Computed values

r²SCAN predicts that an O atom (bonded to 2 In and 1 Ga; to 2 In, 1 Ga and 1 Zn without the defect; 3.64 Å from the defect) at interstitial H (charge -1; as a hydroxyl; nearest metals Ga at 2.3 Å, Ga at 2.5 Å, In at 2.6 Å, In at 3.1 Å and In at 3.2 Å) in amorphous indium gallium zinc oxide with an atomic ratio of In:Ga:Zn = 3:2:1 (remark: such values missed their lab check; a learned potential made the glass; metals trap two of the electrons, and in HSE06 such forms are almost never as stable as charge +1; includes a lasting rearrangement of the glass) has a ¹⁷O C_Q of -4.35 MHz and an EFG asymmetry parameter η of 0.72. r²SCAN predicts that an O atom (bonded to 3 In and 1 Ga; to 2 In and 1 Ga without the defect; 3.39 Å from the defect) at interstitial H (charge -1; as a hydroxyl; nearest metals Ga at 2.4 Å, In at 2.5 Å, In at 2.7 Å, In at 2.9 Å and In at 3.0 Å) in amorphous In-Ga-O with In:Ga = 2:1 (remark: such values missed their lab check; a learned potential made the glass; the structure isn't a minimum in HSE06; it may ionize in a larger cell; metals trap two of the electrons, and in HSE06 such forms are almost never as stable as charge +1) has a ¹⁷O C_Q of -4.34 MHz and an EFG asymmetry parameter η of 0.64. r²SCAN predicts that an O atom (bonded to 1 In, 1 Ga and 1 Zn at 1.92 to 2.13 Å) in amorphous In-Ga-Zn oxide (In:Ga:Zn = 2:1:3) (defect-free, quenched sample 5) (remark: such values missed their lab check; a learned potential made the glass) has a ¹⁷O C_Q of 4.31 MHz and an EFG asymmetry parameter η of 0.63. HSE06 on r2SCAN geometries gives an O atom (bonded to 3 Ga; 2.70 Å from the defect) at an O vacancy holding one H (charge +1; as H on metal; the missing O was bonded to 3 Ga; nearest metals Ga at 1.9 Å, Ga at 2.2 Å, Ga at 2.5 Å, Ga at 3.4 Å and Ga at 3.4 Å) in amorphous In-Ga oxide (In:Ga = 1:5) (remark: such values missed their lab check; a learned potential made the glass; includes a lasting rearrangement of the glass) a ¹⁷O C_Q of 5.67 MHz. LAK on r2SCAN geometries predicts that an O atom (bonded to 2 In and 2 Zn; 3.04 Å from the defect) at an O vacancy with one H 3.5 Å away (charge -1; as H on metal; the missing O was bonded to 1 In and 2 Ga; the metals nearest to the vacant site are In at 1.5 Å, Ga at 1.7 Å, In at 2.6 Å, Ga at 2.9 Å and Ga at 3.2 Å) in amorphous indium gallium zinc oxide with an atomic ratio of In:Ga:Zn = 1:2:1 (remark: such values missed their lab check; a learned potential made the glass; metals trap two of the electrons, and in HSE06 such forms are almost never as stable as charge +1; the sign means little, as η is near 1) has a ¹⁷O C_Q of -1.64 MHz. HSE06 on r2SCAN geometries gives an O atom (bonded to 2 In and 2 Zn; 2.63 Å from the defect) at an O vacancy holding two H (charge +2; as one H on metal and a hydroxyl; the missing O was bonded to 2 In and 2 Zn; nearest metals In at 2.1 Å, Zn at 2.1 Å, Zn at 2.4 Å, In at 2.8 Å and Zn at 3.0 Å) in amorphous In-Zn oxide (In:Zn = 1:2) (remark: such values missed their lab check; a learned potential made the glass) a ¹⁷O C_Q of 2.27 MHz. LAK on r2SCAN geometries predicts that an O atom (bonded to 4 In; to 3 In without the defect; 3.92 Å from the defect) at an O vacancy (charge 0; the missing O was bonded to 3 In and 1 Zn; nearest metals Zn at 1.8 Å, In at 1.8 Å, In at 2.5 Å, In at 2.7 Å and Zn at 3.8 Å) in amorphous In-Zn oxide (In:Zn = 2:1) (remark: such values missed their lab check; a learned potential made the glass) has a ¹⁷O C_Q of 1.98 MHz. r²SCAN gives an O atom (bonded to 3 Ga at 1.83 to 1.95 Å) in amorphous indium gallium zinc oxide with an atomic ratio of In:Ga:Zn = 1:4:1 (pristine, quenched model 4) (remark: such values missed their lab check; a learned potential made the glass) a ¹⁷O C_Q of 4.85 MHz and an EFG asymmetry parameter η of 0.58. LAK on r2SCAN geometries gives an O atom (bonded to 3 Ga; 3.94 Å from the defect) at interstitial H (charge -1; as a hydroxyl; nearest metals Zn at 2.3 Å, Ga at 2.5 Å, Ga at 3.1 Å, Zn at 3.4 Å and Ga at 3.4 Å) in amorphous Ga-Zn oxide (Ga:Zn = 2:1) (remark: such values missed their lab check; a learned potential made the glass; metals trap two of the electrons) a ¹⁷O C_Q of 3.56 MHz. LAK on r2SCAN geometries predicts that an O atom (bonded to 1 In, 1 Ga and 1 Zn; 3.22 Å from the defect) at an O vacancy with one H 2.6 Å away (charge -1; as H on metal; the missing O was bonded to 2 In and 2 Zn; the metals nearest to the vacant site are In at 1.6 Å, In at 2.0 Å, Zn at 2.2 Å, Zn at 2.3 Å and Ga at 3.4 Å) in a-InGaZnO4 at a low density of 5.24 g/cm³ (remark: such values missed their lab check; a learned potential made the glass; metals trap two of the electrons, and in HSE06 such forms are almost never as stable as charge +1) has a ¹⁷O C_Q of 4.54 MHz. HSE06 on r2SCAN geometries gives an O atom (bonded to 2 In, 1 Ga and 1 Zn at 1.91 to 2.29 Å) in amorphous indium gallium zinc oxide with an atomic ratio of In:Ga:Zn = 3:1:1 (pristine, quenched model 7) (remark: such values missed their lab check; a learned potential made the glass) a ¹⁷O C_Q of 3.57 MHz. HSE06 on r2SCAN geometries gives an O atom (bonded to 2 In and 1 Ga; 3.13 Å from the defect) at an O vacancy (charge +2; the missing O was bonded to 1 In and 2 Ga; nearest metals Ga at 1.8 Å, In at 2.1 Å, Ga at 2.6 Å, Ga at 3.2 Å and In at 3.3 Å) in amorphous In-Ga-O with In:Ga = 1:2 (remark: such values missed their lab check; a learned potential made the glass; includes a lasting rearrangement of the glass) a ¹⁷O C_Q of 5.43 MHz. HSE06 on r2SCAN geometries gives an O atom (bonded to 3 In; 3.57 Å from the defect) at interstitial H (charge -1; as H on metal; nearest metals In at 1.8 Å, In at 2.3 Å, Ga at 2.4 Å, Ga at 2.6 Å and Ga at 2.9 Å) in amorphous In-Ga-O with In:Ga = 3:1 (remark: such values missed their lab check; a learned potential made the glass; it may ionize in a larger cell; usually not the lowest form at this charge) a ¹⁷O C_Q of 5.37 MHz. r²SCAN gives an O atom (bonded to 2 In and 2 Ga; 2.84 Å from the defect) at interstitial H (charge +1; as a hydroxyl; nearest metals Ga at 2.4 Å, Ga at 2.5 Å, In at 2.7 Å, Ga at 2.9 Å and Ga at 3.0 Å) in amorphous In-Ga-Zn oxide (In:Ga:Zn = 2:3:1) (remark: such values missed their lab check; a learned potential made the glass; the sign means little, as η is near 1) a ¹⁷O C_Q of -2.34 MHz and an EFG asymmetry parameter η of 0.92. r²SCAN gives an O atom (bonded to 3 Ga; 3.08 Å from the defect) at an O vacancy (charge 0; the missing O was bonded to 3 Ga; nearest metals Ga at 1.2 Å, Ga at 1.7 Å, Ga at 2.6 Å, Ga at 3.1 Å and Ga at 3.1 Å) in amorphous Ga-Zn-O with Ga:Zn = 5:1 (remark: such values missed their lab check; a learned potential made the glass; includes a lasting rearrangement of the glass) a ¹⁷O C_Q of 5.81 MHz and an EFG asymmetry parameter η of 0.36. r²SCAN gives an O atom (bonded to 4 In; 3.48 Å from the defect) at interstitial H (charge -1; as a hydroxyl; nearest metals Zn at 2.5 Å, In at 2.7 Å, In at 2.9 Å, In at 2.9 Å and In at 3.1 Å) in amorphous In-Zn-O with In:Zn = 5:1 (remark: such values missed their lab check; a learned potential made the glass; it may ionize in a larger cell; metals trap two of the electrons, and in HSE06 such forms are almost never as stable as charge +1; includes a lasting rearrangement of the glass) a ¹⁷O C_Q of -2.34 MHz and an EFG asymmetry parameter η of 0.72.